First-principles data

| Compound | Case | Method | Remark | Result |
|---|---|---|---|---|
| SiBr4 on hydroxylated monoclinic HfO2(-111) with 2.3 terminal and 2.3 bridging OH per nm² | coverage 0.76 × 10¹⁴ cm⁻², molecular state | ωB97M-V//r2SCAN+rVV10 | not checked against measurements; partly dissociated, with a bond stretched by over 18%; distant slab atoms move, so it may depend on the cell's size; at best metastable, as a reacted form is lower in r2SCAN+rVV10 | adsorption energy, negative when adsorption is favourable -1.89 eV |
| Ru(CH2CHCHCH2)(PhEt) adsorbed on Ru(0001) precovered with 0.6 PhEt per nm² | 1.59 nm² cell, PhEt: ethylbenzene | optB88-vdW//rev-vdW-DF2 | the same calculation in rev-vdW-DF2 missed its lab check on clean surfaces | surface binding energy of the adsorbate, Eb (negative if bound) -2.74 eV; change in adsorption energy relative to the clean surface (positive = weaker binding) 0.51 eV |
| EtI adsorbed on α-cristobalite SiO2(101) with 4.9 single silanols per nm² | coverage 0.61 × 10¹⁴ cm⁻², molecular state | ωB97M-V//r2SCAN+rVV10 | the same calculation in r2SCAN+rVV10 missed its lab check | adsorption energy, negative when adsorption is favourable -0.51 eV |
| SiI4 on 2×1-reconstructed Si0.5Ge0.5(100) with both atoms of each dimer capped by one H | coverage 0.82 × 10¹⁴ cm⁻², molecular state | RPBE-D3//r2SCAN+rVV10 | not checked against measurements; one random arrangement of the alloy | adsorption energy, negative when adsorption is favourable -0.54 eV |
| HfCl4 adsorbed on bare zinc-blende ZnS(110) | coverage 0.82 × 10¹⁴ cm⁻², molecular state | HSE06-D3//r2SCAN+rVV10 | the same calculation in r2SCAN+rVV10 missed its lab check | adsorption energy, negative when adsorption is favourable -1.58 eV |
| ZrCl4 adsorbed on diamond(100)-(2×1), with one H on each dimer atom | coverage 0.99 per nm², intact | rev-vdW-DF2//r2SCAN+rVV10 | not checked against measurements | adsorption energy, negative when adsorption is favourable -0.33 eV |
| (CH3)2NNH2 adsorbed on Ir(111) precovered with 9.7 F per nm² | 1.03 nm² cell | RPBE//rev-vdW-DF2 | the same calculation in rev-vdW-DF2 missed its lab check on clean surfaces | surface binding energy of the adsorbate, Eb (negative if bound) -2.21 eV; change in adsorption energy relative to the clean surface (positive = weaker binding) -1.74 eV |
| HfCl4/OH:4H-SiC(0001), with each top-layer Si bonded to a single OH | coverage 1.02 × 10¹⁴ cm⁻², molecular state | rev-vdW-DF2//r2SCAN+rVV10 | not checked against measurements; an idealized termination | adsorption energy, negative when adsorption is favourable -0.36 eV |
| AlMe2Cl adsorbed on bare monoclinic ZrO2(-111) | coverage 0.75 × 10¹⁴ cm⁻², molecular state | ωB97M-V//r2SCAN+rVV10 | not checked against measurements; counts from the monomer, though the vapour can be largely dimers | adsorption energy, negative when adsorption is favourable -2.92 eV |
| MoOBr3(ads) on β-Mo2N(001) (Mo/N-term.) | - | RPBE//rev-vdW-DF2 | the same calculation in rev-vdW-DF2 missed its lab check | surface binding energy of the adsorbate, Eb (negative if bound) -3.60 eV; reaction energy to form it from solid molybdenum and gaseous HBr, H2O and H2 -4.51 eV |
| O3 adsorbed on TiN(111), with a full layer of O in the places of the next N | coverage 1.08 per nm², intact | vdW-DF2 | not checked against measurements; an idealized termination; at best metastable, as a reacted form is lower in r2SCAN+rVV10; a bond of the surface opens | adsorption energy, negative when adsorption is favourable -4.04 eV |
| dicobalt hexacarbonyl tert-butylacetylene adsorbed on bare bixbyite Y2O3(111) | coverage 0.52 × 10¹⁴ cm⁻², molecular state | rev-vdW-DF2//r2SCAN+rVV10 | not checked against measurements | adsorption energy, negative when adsorption is favourable -2.37 eV |
| CO2 adsorbed on the Co (0001) facet | - | optB88-vdW//rev-vdW-DF2 | the same calculation in rev-vdW-DF2 missed its lab check | surface binding energy of the adsorbate, Eb (negative if bound) -0.21 eV; formation energy relative to H2O(g), CH4(g) and H2(g) 1.66 eV |
| Al/Ir-terminated IrAl(110) with adsorbed CO | - | RPBE//rev-vdW-DF2 | the same calculation in rev-vdW-DF2 missed its lab check | surface binding energy of the adsorbate, Eb (negative if bound) -1.85 eV; formation energy relative to CH4(g), H2O(g) and H2(g) 0.86 eV |
| W(CH3)6 adsorbed on the W (110) facet | - | RPBE//rev-vdW-DF2 | the same calculation in rev-vdW-DF2 missed its lab check | surface binding energy of the adsorbate, Eb (negative if bound) 0.32 eV; formation energy relative to W(s), CH4(g) and H2(g) 8.13 eV |
| aniline adsorbed on fluorinated rutile TiO2(110), with 5.2 terminal F and 5.2 bridging F per nm² | coverage 0.87 per nm², intact | rev-vdW-DF2//r2SCAN+rVV10 | not checked against measurements; the gap nearly closes, so it's sensitive to the cell and method; depends on the slab's thickness; the surface is metastable, as it has a lower form | adsorption energy, negative when adsorption is favourable -1.07 eV |
| XeF2 adsorption complex on OH-covered amorphous InGaZnO4, with 6.9 OH groups/nm² | coverage 0.86 × 10¹⁴ cm⁻², molecular state | RPBE-D3//r2SCAN+rVV10 | not checked against measurements; one small patch, and a learned potential made the glass; the surface is metastable, as it has a lower form; at best metastable, as a reacted form is lower in r2SCAN+rVV10 | adsorption energy, negative when adsorption is favourable -0.67 eV |
| MoOF4 adsorbed on the Mo (110) facet | - | r2SCAN+rVV10//rev-vdW-DF2 | the same calculation in rev-vdW-DF2 missed its lab check | surface binding energy of the adsorbate, Eb (negative if bound) -4.19 eV; reaction energy to form it from solid molybdenum and gaseous HF, H2O and H2 -5.44 eV |
| SiCl3CH2CHCH2 adsorbed on Si-terminated IrSi(011) (axes b < a < c) | - | optB88-vdW//rev-vdW-DF2 | the same calculation in rev-vdW-DF2 missed its lab check | surface binding energy of the adsorbate, Eb (negative if bound) -1.30 eV; formation energy (gas-phase reference states: CH4, SiH4, HCl, H2) -0.99 eV |
| SiH4 adsorbed on Si(111)-(1×1)-H with monolayer H termination of the top Si atoms | coverage 0.87 × 10¹⁴ cm⁻², molecular state | CCSD(T)-corrected RPA+rSE//r2SCAN+rVV10 | not checked against measurements | adsorption energy, negative when adsorption is favourable -0.14 eV |
| Sn(NEtMe)4 adsorbed on hydroxylated α-Al2O3(0001), with 15.3 bridging OH per nm² | coverage 0.73 per nm², intact | RPBE-D3//r2SCAN+rVV10 | not checked against measurements | adsorption energy, negative when adsorption is favourable -1.16 eV |
| Co/Si-terminated CoSi(100) with adsorbed SiF2 | - | r2SCAN+rVV10//rev-vdW-DF2 | the same calculation in rev-vdW-DF2 missed its lab check; the slab's lower magnetic state isn't used | surface binding energy of the adsorbate, Eb (negative if bound) -2.54 eV; formation energy relative to HF(g), SiH4(g) and H2(g) -3.40 eV |
| Ni(CO)4 on δ-Ni2Si(100), Ni-terminated, in the b < a < c axis setting | - | rev-vdW-DF2 | this method missed its lab check; some starts fell apart, so it may be short-lived | surface binding energy of the adsorbate, Eb (negative if bound) -2.02 eV; reaction energy to form it from solid nickel and gaseous CH4, H2O and H2 6.13 eV |
| AlCpI2 adsorbed on Al/Ni-terminated NiAl(110) | - | optB88-vdW//rev-vdW-DF2 | the same calculation in rev-vdW-DF2 missed its lab check; some starts fell apart, so it may be short-lived | surface binding energy of the adsorbate, Eb (negative if bound) -1.99 eV; reaction energy to form it from solid aluminum and gaseous CH4, HI and H2 1.69 eV |
| EtOH adsorbed on bare RuO2(110) | coverage 0.85 × 10¹⁴ cm⁻², molecular state | r2SCAN+rVV10 | this method missed its lab check; the slab's magnetism is unchecked; the slab's magnetism is probably much exaggerated | adsorption energy, negative when adsorption is favourable -1.86 eV |
| SiH4 adsorbed on Si-terminated tetragonal MoSi2(112) precovered with 4.0 N(CH3)2 per nm² | slab cell with a surface area of 1.24 nm² | RPBE//rev-vdW-DF2 | the same calculation in rev-vdW-DF2 missed its lab check on clean surfaces | surface binding energy of the adsorbate, Eb (negative if bound) 0.18 eV; change in adsorption energy relative to the clean surface (positive = weaker binding) 0.07 eV |
| SiH(NMe2)3 adsorbed on β-Si3N4(0001) with 6.0 NH2 and 6.0 NH per nm² | coverage 0.67 × 10¹⁴ cm⁻², molecular state | HSE06-D3//r2SCAN+rVV10 | not checked against measurements | adsorption energy, negative when adsorption is favourable -0.71 eV |
| MeOH adsorbed on bare Cu2O(111) | coverage 0.81 per nm², intact | HSE06-D3//r2SCAN+rVV10 | - | adsorption energy, negative when adsorption is favourable -1.26 eV |
| BF3 adsorbed on Rh(211) | - | rev-vdW-DF2 | this method missed its lab check | surface binding energy of the adsorbate, Eb (negative if bound) -0.25 eV; formation energy relative to HF(g), BH3(g) and H2(g) -4.40 eV |
| Ni(EtCp)2 adsorbed on bare Cu(111) | coverage 0.67 × 10¹⁴ cm⁻², molecular state | vdW-DF2 | the same calculation in r2SCAN+rVV10 missed its lab check; at best metastable, as a reacted form is lower in r2SCAN+rVV10 | adsorption energy, negative when adsorption is favourable -0.77 eV |
| AlMe2Cl adsorbed on a free monolayer of WS2 | coverage 0.72 per nm², intact | rev-vdW-DF2//r2SCAN+rVV10 | not checked against measurements; counts from the monomer, though the vapour can be largely dimers | adsorption energy, negative when adsorption is favourable -0.53 eV |
| H2 adsorption complex on an isolated two-dimensional MoS2 single layer | coverage 0.72 × 10¹⁴ cm⁻², molecular state | RPBE-D3//r2SCAN+rVV10 | not checked against measurements | adsorption energy, negative when adsorption is favourable -0.06 eV |